{"compound": "beta-Si3N4", "system": "H_i–Ti_Si, charge -2, Cs symmetry, local vibrational mode: the 6th highest of 7, mostly of atoms other than the defect's H, in a phonon gap", "method": "r2SCAN meta-GGA", "remark": "its lab check passed, but had no case like this", "ν_harm [cm-1]": 794, "ν̃_harm (¹⁴N → ¹⁵N at an N 2.12 Å from the defect H) [cm-1]": 788}
{"compound": "hydrogen-terminated silicon (100)-(2×1) with one hydrogen atom at each end of every dimer", "system": "band of the antisymmetric Si-Cl stretch of Cl bonded to Si (2 modes per cell) at the reacting site after the step Si-H* + SiCl4 → Si-SiCl3* + HCl, computational cell 1.2 nm² in area", "method": "DFT (PBEsol)", "remark": "the product may have lower forms", "intensity-weighted band center in the harmonic approximation [cm-1]": 556}
{"compound": "α-cristobalite SiO2(101) with 4.9 single silanols per nm²", "system": "band of the bend of OH bonded to Si (the lower in wavenumber of 2 such; 2 modes per cell) at the reacting site after the step Hf-O-H* + HfCl4 → Hf-O-HfCl3* + HCl (earlier: HfCl4 binds at O-H and loses Cl as HCl, then H2O replaces the grafted group's Cl with OH, releasing HCl (three times)), 1.6 nm² cell", "method": "DFT (PBEsol)", "remark": "such values missed their lab check in r2SCAN+rVV10; the product may have lower forms; less sure, as it couples to atoms that were held", "intensity-weighted band center in the harmonic approximation [cm-1]": 866}
{"compound": "monoclinic HfO2", "system": "N_i–Ti_Hf, charge +3, C1 symmetry, local vibrational mode: the highest of 2", "method": "RPBE at r2SCAN's lattice", "remark": "its lab check passed, but had no case like this; the structure may be metastable in r2SCAN", "vibrational wavenumber in the harmonic approximation using a cell with 96 sites [cm-1]": 967}
{"compound": "gaseous SiHClI⁺", "system": "singlet, cation of: chloroiodosilyl radical", "method": "ωB97X-D3(BJ)", "harmonic vibrational frequency of mode 1 of 6 (ascending order) [cm-1]": 153, "harmonic vibrational frequency of mode 2 of 6 (ascending order) [cm-1]": 435, "harmonic vibrational frequency of mode 3 of 6 (ascending order) [cm-1]": 504, "harmonic vibrational frequency of mode 4 of 6 (ascending order) [cm-1]": 689, "harmonic vibrational frequency of mode 5 of 6 (ascending order) [cm-1]": 804, "harmonic vibrational frequency of mode 6 of 6 (ascending order) [cm-1]": 2347}
{"compound": "4H-SiC", "system": "H_i–Va_Si, 4H polytype, charge -3, Cs symmetry, local vibrational mode: the 2nd highest of 3 found about its light atoms, a bend or wag of H across its bond to C", "method": "r2SCAN meta-GGA", "remark": "further local modes may be missing", "ν_harm [cm-1]": 1033, "wavenumber ν̃ in the harmonic approximation (C-13 rather than C-12 at a site 1.10 Å away from the defect's H) [cm-1]": 1025}
{"compound": "otherwise H-saturated Ge(110) surface", "system": "band of the symmetric Si-H stretch of SiH3 bonded to Ge (one mode per cell) at the reacting site before the step SiH3* → SiH* + H2(g) (at two bonded surface atoms (Ge-SiH3 and Ge-H)), computational cell 1.4 nm² in area", "method": "rev-vdW-DF2", "ν̃_harm [cm-1]": 2124}
{"compound": "α-Al2O3", "space_group": "R-3c", "system": "C on Al's site, charge -1, C3 symmetry, local vibrational mode: the only one found about its light atoms", "method": "RPBE at r2SCAN's lattice", "remark": "its lab check passed, but had no case like this; further local modes may be missing", "ν_harm [cm-1]": 948}